intermetallic LaMnIn4 [Pmma] by r2SCAN => formation energy -0.34 eV/atom
Ta2K3BS11 [Cc] by r2SCAN+rVV10 => Vzz at the B nucleus 2.25 ×10²¹ V/m², EFG asymmetry (B) 0.26, modulus of the boron nuclear quadrupole coupling e²Qq/h 2.20 MHz, B NQR frequency ν_NQR (highest line) 1.11 MHz
Ca2MoF8 [C2/m] by r2SCAN+U => mean atomic volume 14.6 A^3/atom
intermetallic Sr2Cu12Zn5 [R-3m] by r2SCAN => resistivity–mean free path product along the worst axis 13.9 ×10⁻¹⁶ Ω m²
ordered TiSb0.5P0.5 [R3m] by r2SCAN => resistivity–mean free path product along the worst axis 113 ×10⁻¹⁶ Ω m²
intermetallic BaSrMgBi2 [Cmc21] by HSE06 => theoretical band gap Eg 0.83 eV
intermetallic Mg6AgGa3 [P21/m] by r2SCAN => ⟨V_Bader⟩(Mg) 7.6 Å³, ⟨V_Bader⟩(Ag) 35.8 Å³, ⟨V_Bader⟩(Ga) 36.3 Å³
intermetallic CaNi9Sn2 [P4/mbm] by r2SCAN => formation energy -0.13 eV/atom
LaOHBr2 [P21/m] by r2SCAN+rVV10 => mh* (∥ b) 0.88 m_0, mh* (11° from c) 1.6 m_0, valence-band hole effective mass at an angle of 11° to the reciprocal axis a* 2.2 m_0
intermetallic CaAgIn3 [I4mm] by r2SCAN => volume-normalised absorption cross-section of a small spherical particle in water over 400–700 nm 12 μm²/μm³, volume-normalised absorption cross-section of a small spherical particle in water over 700–1350 nm 4.3 μm²/μm³
intermetallic ZrNb2V9 [R-3m] by r2SCAN => average imaginary part of the interband relative permittivity (800–2500 nm) 58
samarium rhodium germanide Sm2Rh3Ge5 [Ibam] by r2SCAN => DOS(EF) 0.43 per eV per atom
Er2FeGa8 [P4/mmm] by r2SCAN => erbium 5d occupation number per atom 2.5, occupied Er 5d band center relative to the Fermi level -2.96 eV, iron 3d occupation number per atom 6.9, occupied Fe 3d band center relative to the Fermi level -2.32 eV, gallium 4s occupation number per atom 1.1, occupied Ga 4s band center relative to the Fermi level -6.46 eV
intermetallic La3Ag2Zn [P4/mmm] by r2SCAN => ⟨V_Bader⟩(La) 25.2 Å³, ⟨V_Bader⟩(Ag) 30.5 Å³, ⟨V_Bader⟩(Zn) 27.0 Å³
intermetallic Ir2CrAl [P4/mmm], 193Ir Mössbauer spectrum by r2SCAN => isomer shift (IS) at the Ir site relative to Ir metal 0.38 mm/s
potassium mercury gold sulfide KHgAuS2 [P2/c] by r2SCAN+rVV10 => energy separation ΔE to the next valence band 0.64 eV